Computed values

Within optB86b-vdW, a stack of two oppositely oriented HfSe2 monolayers in the AbC CbA arrangement (stacking sequence read from the bottom up, capital letters denote anions) (remark: not checked against measurements; sensitive to the choice of valence shells) is found to have an energy difference relative to the AbC AcB stacking configuration of 68.30 meV per unit cell and an interlayer separation measured between the facing planes of atoms of 3.623 Å.

Within r2SCAN on r2SCAN+rVV10 geometries, adsorbed atomic F on bare Ru(0001) (coverage 0.99 per nm²) is found to have a WF after adsorption of 5.18 eV.

Within HSE06 on r2SCAN geometries, a Zn atom (bonded to 4 O; 3.22 Å from the defect) at interstitial H (charge -1; as H on metal; nearest metals Zn at 1.6 Å, Ga at 1.7 Å, Zn at 3.0 Å, Zn at 3.2 Å and Ga at 3.3 Å) in amorphous InGaZnO4 (remark: such values missed their lab check; a learned potential made the glass; usually not the lowest form at this charge) is found to have a ⁶⁷Zn quadrupole coupling C_Q (eQV_zz/h) of 24.4 MHz.

Within transition-state theory on r2SCAN+rVV10, the reaction [C4H12NSi]* + Hf(NMe2)4 → NMe2* + [C4H12NSi]Hf(NMe2)3* (Hf(NMe2)4 = tetrakis(dimethylamido)hafnium) at a full inhibitor layer of (dimethylamino)trimethylsilane (bound by SiMe3(NMe2) → SiC4H12N* + CH3*; 0.9 per nm²) on clean, unfunctionalized surface of amorphous Al2O3 (lateral cell area 1.11 nm², under 10 Pa of gas) (remark: not checked against measurements; a higher saddle may lie on the way; an unconfirmed saddle; one patch of a glass that a learned potential made; with estimated vibrations) is found to have an Arrhenius activation energy of the reaction from the adsorbed state at 250 °C of 1.14 eV, a log10 of the pre-exponential factor for the reaction from the adsorbed state in s⁻¹ at 250 °C of 10.7, a log10(k/s⁻¹) from the adsorbed state at 250 °C of -0.2, a log10 of the reverse rate constant in s⁻¹ at 250 °C of 3.0 and a log10 of the forward turnover frequency in s⁻¹ at 250 °C, neglecting the reverse reaction of -5.8.

Within LDA, perovskite SrTiO3 with 1 Y for Sr and 1 Al for Ti in 8 formula units (one quasi-random cell, stress-free, space group P1, pseudocubic axes a ≤ b ≤ c) (remark: the same calculation in PBEsol on the r2SCAN+rVV10 structure missed its lab check) is found to have a high-frequency dielectric constant along a of 5.94, an optical dielectric constant along the b axis of 5.98 and an ε^∞_cc of 5.84.

an isolated pair of neutral Se and W atoms (lowest electronic state found, relative to the separate atoms) was studied in scalar-relativistic r2SCAN (remark: not checked against measurements), where its potential energy of interaction with the atoms 0.8 Å apart equals 506.7 eV and its potential energy of interaction with the atoms 0.9 Å apart equals 311.1 eV.

Within rev-vdW-DF2, an adlayer of Cp on Mo/N-terminated β-Mo2N(001) (slab cell with a surface area of 1.08 nm²) is found to have a surface work function at 0.9 adsorbates/nm² of 3.79 eV, an average Bader charge per adsorbate at a coverage of 0.9 nm⁻² of -0.77 e, a surface work function at 1.9 adsorbates/nm² of 3.50 eV, an average Bader charge per adsorbate at a coverage of 1.9 nm⁻² of -0.81 e, a surface work function at 2.8 adsorbates/nm² of 3.63 eV and an average Bader charge per adsorbate at a coverage of 2.8 nm⁻² of -0.72 e.

AlH3Br* → AlH3* + Br* on the Al-terminated Al3Ti(110) surface was studied in RPBE//rev-vdW-DF2, where its E_a from the adsorbed reactant equals 0.30 eV.

aqueous Ge-O scission with the HF/H3O⁺ pair as the etchant (GeCl2(OH)-OGeH3 cluster for GeO2) (associative reaction path, 1 M etchant as a preformed complex, 3 added explicit waters) was studied in PBE0-D3(BJ)/SMD//B3LYP-D4 (remark: this method missed its lab check; in ωB97M-V/SMD it lies below a neighboring minimum, so is no barrier from that side), where its TS2 free energy referenced to the free reactants (H-transfer step, T = 25 °C) equals 29.7 kJ/mol.

Interstitial F in Mo3Si in Pm-3n was studied in r²SCAN (remark: not checked against measurements), where its relative formation energy of F (most stable site = 0) under extreme Mo-rich conditions, at which a native defect forms at no energy cost equals 1.60 eV, its relative formation energy of F (most stable site = 0) under extreme Si-rich conditions, at which a native defect forms at no energy cost equals 1.70 eV and its ΔE_f relative to the most stable F site (midpoint chemical potentials) equals 1.21 eV.

Within ωB97X-D3(BJ), gaseous SiH(NHtBu)⁺ (doublet, cation of: (tert-butylamido)hydridosilicon) is found to have a distance between the central Si atom and a coordinating H atom of 1.496 Å, a distance between the silicon and nitrogen atoms of 1.638 Å and an angle H-Si-N of 116 °.

Within RPBE//rev-vdW-DF2, SiH3SiH2 on Cl/Rh(111) at an Cl precoverage of 6.0 atoms/nm² (slab cell with a surface area of 1.01 nm²) (remark: the same calculation in rev-vdW-DF2 missed its lab check on clean surfaces; a bond is so stretched that an adsorbate may be little more than its pieces; an adsorbed state may be short-lived) is found to have a formation energy relative to SiH4(g) and H2(g) of -1.45 eV.

Y-site La in yttrium aluminum garnet (YAG) was studied in r²SCAN (remark: this charge state isn't settled), where its nearest-neighbour distance d_NN of La (neighbour: O), charge +1 equals 2.37 Å and its displacement of La from the lattice site in charge state +1 equals 0.02 Å.

The reaction O-H* + Hf(OtBu)4 → O-Hf(OtBu)3* + tBuOH (Hf(OtBu)4 = tetrakis(tert-butoxo)hafnium) at a full inhibitor layer of acetic acid (bound by AcOH + OH* → C2H3O2* + H2O; 3.4 per nm²), less one molecule per cell, on a-SiO2 with an OH site density of 4.1 sites/nm² (in-plane cell area 1.45 nm²) was studied in r2SCAN+rVV10 (remark: not checked against measurements; one patch of a glass that a learned potential made; the separated products may be too high; the slab has a lower form), where its E(separated products) − E(separated reactants) equals -0.89 eV.

Mo self-diffusion along the coincidence interface of Mo(110) with Ta-terminated WC-type TaN(0001) (commensurate 15:14 interface supercell, rotated 0.4°, TaN strained 1.4%/-0.7%) was studied in RPBE (remark: the same calculation in r2SCAN missed its lab check; an idealized interface), where its sum of migration energy along [-111] and any defect formation energy equals 3.88 eV and its sum of migration energy along [1-12] and any defect formation energy equals 3.61 eV.

rupture of the Si–O linkage of Si(OSiH3)3-OH (a molecular model of SiO2) on attack by HF together with HCl in water (associative reaction path, 1 M etchant as a preformed complex, 3 added explicit waters) was studied in ωB97M-V/C-PCM//B3LYP-D4 (remark: this method missed its lab check), where its Gibbs free energy of the reactant complex relative to the separated reactants at 25 °C equals 24.8 kJ/mol, its ΔG at 25 °C from the separated reactants to the first transition state (Si–F bond formation with hydrogen transfer) equals 71.2 kJ/mol, its Gibbs free energy of the first intermediate (adduct) relative to the separated reactants at 25 °C equals 51.0 kJ/mol, its free energy of intermediate 2 (an adduct) with respect to the isolated reactants at 25 °C equals 42.9 kJ/mol, its free energy of adduct intermediate IM3 with respect to the isolated reactants at 25 °C equals 36.9 kJ/mol and its Gibbs free energy of the fourth intermediate (adduct) relative to the separated reactants at 25 °C equals 38.8 kJ/mol.

Within ωB97M-V//ωB97X-D3(BJ), the gas-phase ion-pair formation e⁻ + BH(NHMe)2 → BH(NHMe)⁻ + NHMe⁺ (rearranged) + e⁻ (remark: not checked against measurements) is found to have a reaction threshold energy from thermochemistry at 0 K of 11.25 eV.

An interstitial Al atom in WO3 (tungsten trioxide) in P21/c (growth conditions chosen to minimise the dopant's formation energy, Al chemical potential -4.81 eV referenced to the element) was studied in r2SCAN with HSE06 band edges + a hydrogenic model with r2SCAN's band mass (remark: a lower state may be missing; not checked against measurements), where its defect formation energy ΔH_D,q (q = +2, E_F = E_V) equals -3.71 eV, its defect formation energy ΔH_D,q (q = +1, E_F = E_V) equals -0.65 eV and its defect formation energy ΔH_D,q (q = 0, E_F = E_V) equals 2.44 eV.

Within transition-state theory on optB88-vdW//r2SCAN+rVV10, the reaction OH* + aniline → NHPh* + H2O on hydroxylated m-ZrO2(-111), bridging OH coverage 4.5 nm⁻² (lateral cell area 1.33 nm², under 10 Pa of gas) (remark: not checked against measurements) is found to have an E_a for desorption of the gaseous product (Arrhenius, 250 °C) of 1.08 eV and a 250 °C desorption rate constant of the gaseous product, as log10(k/s⁻¹) of 6.5.

4L-WSe2 (AbA BcB CaC AcA) (stacking sequence read from the bottom up, capital letters denote anions) was studied in HSE06 on r2SCAN+rVV10 geometries (remark: not checked against measurements), where its computed VBM–CBM gap equals 1.7 eV.

Within r2SCAN+rVV10, the reaction MoOCl4 → MoOCl3* + Cl* at a full inhibitor layer of acetic acid (bound by AcOH → C2H3O* + O* + ½ H2; 3.9 per nm²) on clean Mo(110) surface (in-plane cell area 1.54 nm²) (remark: not checked against measurements; from a constrained structure, not a true saddle) is found to have an E_TS relative to the separated reactants of -2.22 eV.

the gas-phase reaction Zr(NHMe)(NMe2)3 → ZrH(NMe2)3 + HN=CH2 was studied in transition-state theory on ωB97M(2)//PBE0-D3(BJ) (remark: not checked against measurements; the saddle lies below the separated products), where its log10[k∞(200 °C)/s⁻¹] equals -6.9, its log10[k∞(300 °C)/s⁻¹] equals -3.5 and its log10[k∞(400 °C)/s⁻¹] equals -1.1.

Within r2SCAN-D4/SMD//B3LYP-D4, hydrolytic Zr–N bond scission by H2O in aqueous solution (oxidised zirconium nitride surface modelled as a Zr(OH)3-NH2 cluster) (hydrolytic cleavage in neat water with 3 additional explicit waters) (remark: this method missed its lab check; the metal has fewer neighbors than in many solids, so may react far more easily than its film; the metal may hold too few waters; ωB97M-V's barriers on metals are below measured ones) is found to have a free energy of activation ΔG_act (25 °C, max. rise from reactants or any prior minimum) of 43.4 kJ/mol and a log10(k_Eyring/s⁻¹) per bond at 25 °C in pure water of 5.2.

adsorbed CH3CH2CH2 on Al-terminated Al3Ta(110) was studied in rev-vdW-DF2 (remark: this method missed its lab check), where its formation energy relative to CH4(g) and H2(g) equals 1.55 eV.

Fe substituting for Si at the 90° Shockley partial in Si (silicon) in Fd-3m (Burgers vector 1/6⟨112⟩, line along ⟨110⟩, glide plane (111), core structure: glide set, with the double-period reconstruction, one defect per 15.4 Å of line) was studied in HSE06 on r2SCAN geometries (remark: the same calculation in r2SCAN missed its lab check), where its defect–dislocation interaction energy, attraction counted as positive, Fermi energy 0.09 eV above the valence band edge equals 1.08 eV and its defect–dislocation interaction energy, attraction counted as positive, Fermi energy 0.97 eV above the valence band edge equals 1.00 eV.

Within r2SCAN with HSE06 band edges, O-site F in fluorite ceria (remark: a further charge may be stable; this method missed its lab check) is found to have a maximum stable charge state of 1 e and a lowest value of q among the stable charge states of 0.00 e.

Within ωB97X-D3(BJ), the gas-phase silylation Mo((CH3)3CN)2(N(CH3)2)2 + Si2H6 → Mo((CH3)3CN)2(N(CH3)2)(SiH3) + SiH3N(CH3)2 is found to have a length of the first reactant's molybdenum–nitrogen bond undergoing reaction of 1.96 Å, a Mayer bond order of the reacting Mo-N bond in the first reactant of 0.81, a net charge on the Mo atom in reactant 1 by Hirshfeld partitioning of 0.76 e, an interatomic distance of the second reactant's Si–Si bond involved in the reaction of 2.33 Å, a Si-Si Mayer bond order (reacting bond, second reactant) of 0.95 and a Hirshfeld atomic charge of Si at the reaction center in reactant 2 of 0.2 e.

Within optB88-vdW on rev-vdW-DF2 geometries, an ordered monolayer of the phosphonic acid C10H6F17O3P (R-PO(OH)2 → RPO3* + H2, R = 1H,1H,2H,2H-perfluorodecyl) on clean TiN(100) surface (Γ = 2.8 molecules nm⁻², 1/cell) (remark: this kind of calculation missed its lab check; such changes were mostly too negative; noisy by about 0.05 eV) is found to have a ΔWF upon coating of 2.40 eV.

Within r2SCAN-D4//ωB97X-D3(BJ), the gas-phase dissociative electron attachment e⁻ + Se(NH2)(NEtMe) → Se(NEtMe)⁻ + NH2 (remark: not checked against measurements) is found to have a reaction threshold energy from thermochemistry at 0 K of 0.62 eV.

Within ωB97M-V/SMD//B3LYP-D4, the aqueous cleavage of the Si-Si bond of Si(OH)3-SiH3 (a cluster model of silicon) by water (4 further explicit waters, in pure water, associative path) (remark: this method missed its lab check; in ωB97M-V/SMD it lies below a neighboring minimum, so is no barrier from that side) is found to have a Gibbs free energy of the first transition state (Si-O bond formation) relative to the separated reactants at 25 °C of 52.2 kJ/mol.

Within r2SCAN+rVV10, antipolar Pbca HfO2 co-doped with 6.25% Y on the cation sublattice and 3.12% F on the anion sublattice (zero stress, one Hf30Y2O62F2 special quasirandom structure (SQS)) (remark: not checked against measurements) is found to have a pseudocubic lattice parameter, shortest axis of 5.011 Å, an intermediate pseudo-cubic cell parameter of 5.074 Å and a longest pseudocubic lattice constant of 5.236 Å.

(Ta + N)-doped rutile TiO2 (16-f.u. cell, 1 Ti replaced with Ta, 1 O replaced with N) (lowest-energy arrangement identified, zero stress, space group Cm (No. 8)) was studied in GGA-PBEsol (remark: not checked against measurements), where its computed VBM–CBM gap equals 1.8 eV.